{"formula": "La2Pt5Bi3", "sg": "Ibam", "case": "(100) surface", "xc": "DFT (r2SCAN)", "work function [eV]": 2.70}
{"formula": "KSbO3-type Bi₃Ru₃O₁₁(1 1 0) slab", "xc": "DFT (r2SCAN)", "surface energy [J/m2]": 1.05}
{"formula": "CsGaH3", "sg": "P-1", "case": "neutral Ga vacancy", "xc": "DFT (r2SCAN)", "change of the net moment by a vacancy [μB]": 1}
{"formula": "CaNdNiTaO₆", "sg": "#7", "xc": "r²SCAN+U", "remark": "without LO-TO splitting", "highest zone-center phonon [cm-1]": 778}